Computed values

Compound	Space group	Case	Theory	Remark	Log10 of the solubility in H atoms per host atom (100 °C)	Log10 of the solubility in H atoms per host atom (400 °C)	Log10 of the solubility in H atoms per host atom (800 °C)
Ag	Fm-3m	H–vacancy complex, vacancies in thermal equilibrium, H2 partial pressure of 1 bar, neglecting compound formation	RPBE on rescaled r2SCAN geometries	not checked against measurements	-19.1	-11.5	-8.0